DFT results

With r2SCAN+rVV10, we obtain for Rb2CeAcSe4 (No. 10) a shortest Ce–Se distance of 3.01 Å, a shortest Ac–Se distance of 3.10 Å and a shortest Rb–Se distance of 3.43 Å.

With r2SCAN+rVV10, we obtain for La6YSe8 (No. 225) an E_form of -2.27 eV per atom.